Simulation summary

CuReO4 [Pnma], (210) surface
functional: r2SCAN+U+rVV10
surface energy: 0.5 J/m2

(001)-oriented Co2Pd surface [I4/mmm]
functional: r2SCAN
surface energy: 1.9 J/m2